bare monoclinic ZrO2(-111), surface Zr atom (bonded to 6 O, and to Co of the adsorbate; 1.1 Å below the adsorbate-free surface's top heavy atom) beside intact adsorbed CoCp(CO)2, coverage 0.75 per nm² / r²SCAN+rVV10 / shortest bond length Zr-O: 2.08 Å / longest bond length Zr-O: 2.27 Å / bond length Zr-Co (to the adsorbate): 3.34 Å